DFT results

Ba2YIrO6 (space group Fm-3m); r2SCAN; reflectance (λ = 450 nm) 24 %; reflectance (λ = 550 nm) 19 %; reflectance (λ = 633 nm) 16 %; reflectance (λ = 650 nm) 15 %
ZrV2 (space group P63/mmc); r2SCAN; reflectance (λ = 450 nm) 59 %; reflectance (λ = 550 nm) 62 %; reflectance (λ = 633 nm) 65 %; reflectance (λ = 650 nm) 64 %
LaPd8Pt4 (space group I4/mmm); r2SCAN; reflectance (λ = 450 nm) 58 %; reflectance (λ = 550 nm) 58 %; reflectance (λ = 633 nm) 62 %; reflectance (λ = 650 nm) 62 %
Sc3Rh2Al9 (space group Immm); r2SCAN; reflectance (λ = 450 nm) 51 %; reflectance (λ = 550 nm) 54 %; reflectance (λ = 633 nm) 54 %; reflectance (λ = 650 nm) 55 %